Simulation summary

Hf5Ga2C3 in R-3m by HSE06 -> formation energy -0.92 eV per atom
Au3Li in Pm-3m by HSE06 -> formation energy -0.34 eV per atom
Rh2PtIn in P4/mmm by LDA (remark: doubtful: it includes the strain energy of another functional's geometry) -> formation energy -0.22 eV per atom
LaSnO in P4/nmm by r²SCAN -> formation energy -2.36 eV per atom
ScRhCuAl in F-43m by LAK -> formation energy -0.70 eV per atom
InGaAl6N8 in P3m1 by r²SCAN -> formation energy -1.26 eV per atom
Nb3C in Cmcm by r²SCAN+D3(BJ)-ATM -> formation energy -0.19 eV per atom
Rh2In2Sn in P-3m1 by HSE06 -> formation energy -0.60 eV per atom